Within rMS-RPBEl, AlPt₃ in Pm-3m is found to have an electronic DOS in a window of about ±0.2 eV centered on the Fermi energy of 0.613 states/eV per atom and an average Fermi velocity of 3.911 10⁵ m/s.